PBE+D3(BJ) predicts that the (11-20) surface of MgZn3S4 (P3m1) (9.6 Å film) (remark: doubtful: it includes the strain energy of another functional's geometry) has a specific surface energy of 0.65 J m⁻².